formula & case & functional & remark & result \\
\hline
adsorbate-free Co(0001) & Cl atom (bonded to 3 Co of the surface) of the adsorbed product of the step TiCl4 → TiCl3* + Cl*, coverage 1.19 per nm² & PBEsol ΔSCF on r²SCAN+rVV10 geometries & its lab check passed, but had no case like this; the product may have lower forms & Cl 2p3/2 binding energy (referenced to the Fermi level, calibrated to one measured line) 198.70 eV \\
adsorbate-free Ru(0001) & Cl atom (bonded to 3 Ru of the surface; one of 2 alike) of reacted WCl6 (split into Cl4W (on Ru) and 2 × Cl (on Ru)), coverage 0.99 per nm² & PBEsol ΔSCF on r²SCAN+rVV10 geometries & its lab check passed, but had no case like this; other products may be lower & Cl 2p3/2 binding energy (referenced to the Fermi level, calibrated to one measured line) 198.95 eV \\
fluorinated (-111) face of monoclinic-phase HfO2 carrying 18.3 fluorine atoms per square nanometer & Cl atom (bonded to Ta, and to Hf of the surface) of intact adsorbed TaCl5, coverage 0.76 per nm² & PBEsol ΔSCF on r²SCAN+rVV10 geometries & its lab check passed, but had no case like this; the surface is metastable, as it has a lower form; partly dissociated, with a bond stretched by over 18%; a bond of the surface opens & Cl 2p3/2 BE (vs. E_vac of the adsorbate-free surface, one-point calibration to experiment) 206.07 eV \\
bare In0.5Ga0.5As(110) & Cl atom (bonded to Cl, and to Ga of the surface) of intact adsorbed Cl2, coverage 0.69 per nm² & r²SCAN ΔSCF on r²SCAN+rVV10 geometries & its lab check passed, but had no case like this; the alloy is an ordered stand-in; at best metastable, as a reacted form is lower; less sure, as electrons probably drifted into a level that the hole pulls down & Cl 2p3/2 BE (vs. E_vac of the adsorbate-free surface, one-point calibration to experiment) 203.76 eV \\